When orthorhombic W2IrPt in Pmm2 is calculated with DFT-PBE, the density of states within about 0.2 eV of the Fermi level is 0.501 states/eV per atom and the mean Fermi velocity is 5.263 10⁵ m/s.
We ran DFT (r2SCAN) on CrB-type CaSi in Cmcm and found that its density of states within about 0.2 eV of the Fermi level is 0.368 states/eV per atom, its mean Fermi velocity is 3.831 10⁵ m/s, its Drude plasma energy (mean over directions) is 2.684 eV and its resistivity times mean free path, ρλ (mean over directions) is 32.10 10⁻¹⁶ Ω m².
We ran vdW-DF2 on cubic Laves phase SrIr2 and found that its density of states within about 0.2 eV of the Fermi level is 1.160 states/eV per atom.
When tetragonal ZrPt2Si2 in I4/mmm is calculated with LDA (VWN), the density of states within about 0.2 eV of the Fermi level is 0.678 states/eV per atom.
When orthorhombic MoWC in Pmn21 is calculated with DFT-PBEsol, the density of states within about 0.2 eV of the Fermi level is 0.529 states/eV per atom, the shear modulus (Hill average) is 174.3 GPa, the Young's modulus (Hill average) is 445.6 GPa, the Drude plasma energy (mean over directions) is 5.986 eV, the resistivity times mean free path, ρλ (mean over directions) is 8.175 10⁻¹⁶ Ω m² and the Poisson's ratio (Hill average) is 0.278.
When cubic Li2CuSn in F-43m is calculated with DFT (r2SCAN), the density of states within about 0.2 eV of the Fermi level is 0.252 states/eV per atom and the mean Fermi velocity is 10.22 10⁵ m/s.
We ran PW91 on tetragonal Nb3Al5 in P4/mmm and found that its density of states within about 0.2 eV of the Fermi level is 0.493 states/eV per atom.
When tetragonal NbRuNiSi2 in I-4m2 is calculated with DFT-PBEsol, the density of states within about 0.2 eV of the Fermi level is 0.550 states/eV per atom, the shear modulus (Hill average) is 86.65 GPa, the Young's modulus (Hill average) is 229.4 GPa, the elastic constant C11 is 302.0 GPa, the elastic constant C12 is 178.3 GPa and the elastic constant C13 is 157.6 GPa.
We ran DFT-PBE on fluorite-type LaH2 in Fm-3m (+1% biaxial strain in the (001) plane) and found that its density of states within about 0.2 eV of the Fermi level is 0.330 states/eV per atom, its mean Fermi velocity is 4.935 10⁵ m/s, its energy relative to the unstrained cell is 0.765 meV/atom and its mean in-plane stress, positive in tension is 0.888 GPa.
We ran DFT (r2SCAN) on CsCl-type HfRu and found that its density of states within about 0.2 eV of the Fermi level is 0.184 states/eV per atom, its mean Fermi velocity is 7.800 10⁵ m/s, its Drude plasma energy (mean over directions) is 4.165 eV and its resistivity times mean free path, ρλ (mean over directions) is 23.36 10⁻¹⁶ Ω m².
We ran DFT (r2SCAN) on cubic AuGa2 in Fm-3m (+3% biaxial strain in the (001) plane) and found that its density of states within about 0.2 eV of the Fermi level is 0.300 states/eV per atom, its mean Fermi velocity is 11.43 10⁵ m/s and its mean in-plane stress, positive in tension is 2.123 GPa.
When orthorhombic TaB in Cmcm is calculated with DFT (r2SCAN), the density of states within about 0.2 eV of the Fermi level is 0.199 states/eV per atom, the mean Fermi velocity is 6.740 10⁵ m/s, the Drude plasma energy (mean over directions) is 5.157 eV and the resistivity times mean free path, ρλ (mean over directions) is 14.32 10⁻¹⁶ Ω m².